Computed values

When Al2W3O12 (Pbcn) is calculated with r2SCAN, the bulk modulus K is 54 GPa.
We ran r2SCAN on Ho2(C2O4)(HPO3)2·4H2O (P-1) and found that its bulk modulus K is 51 GPa.
When La4Re6O19 (I23) is calculated with r2SCAN, the bulk modulus K is 134 GPa.
We ran r2SCAN+rVV10 on BaYAgTe2S (Cmcm) and found that its bulk modulus K is 48 GPa.
When Ir2TiAl (I4/mmm) is calculated with r2SCAN, the bulk modulus K is 251 GPa.
When BaRh2Al5 (Immm) is calculated with r2SCAN, the bulk modulus K is 45 GPa.
When CaHf(SO4)3 (R3c) is calculated with r2SCAN, the bulk modulus K is 74 GPa.
When CrFe5Ir6 (Immm) is calculated with r2SCAN, the bulk modulus K is 249 GPa.